Calculated properties

RuCoSi2 (P21); PBE; formation energy: -0.56 eV atom⁻¹
intermetallic HfCu (#166); PW91 (remark: doubtful: it includes the strain energy of another functional's geometry); structural energy difference relative to the Cm form: 267.7 meV atom⁻¹